DFT results

Formula & Case & Method & Cl Bader charge (ground state) [e] \\
\hline
hydroxyl-covered monoclinic HfO2(-111) with OH densities of 2.3 nm⁻² (terminal) and 2.3 nm⁻² (bridging) & Cl atom (bonded to Cl; accepting an H bond from O) of intact adsorbed Cl2, adsorption density 0.76 nm⁻² & r²SCAN on r²SCAN+rVV10 geometries & -0.16 \\